r2SCAN+rVV10 run on orthorhombic BeFeF4 [Cmcm, no. 63] finished: crystal density = 3.48 g/cm3, formation energy ΔE_cp relative to the most competing phases = 28 meV per atom, cohesive energy = 4.97 eV/atom
r2SCAN+rVV10 run on hexagonal SnNbS2 [P63/mmc, no. 194] finished: crystal density = 5.50 g/cm3, formation energy ΔE_cp relative to the most competing phases = -20 meV per atom, cohesive energy = 5.11 eV/atom, total DOS at the Fermi energy = 0.27 per eV per atom; vs experiment: density = 5.51 g/cm³ (X-ray density, X-ray powder diffraction)
r2SCAN meta-GGA run on tetragonal Ag2ZnI4 [I-4, no. 82] finished: crystal density = 5.21 g/cm3, formation energy ΔE_cp relative to the most competing phases = -1 meV per atom, cohesive energy = 2.23 eV/atom
DFT (PBEsol) run on cubic Co3RuGa4 [Im-3m, no. 229] finished: crystal density = 9.63 g/cm3, formation energy ΔE_cp relative to the most competing phases = 0 meV per atom, total DOS at the Fermi energy = 0.34 per eV per atom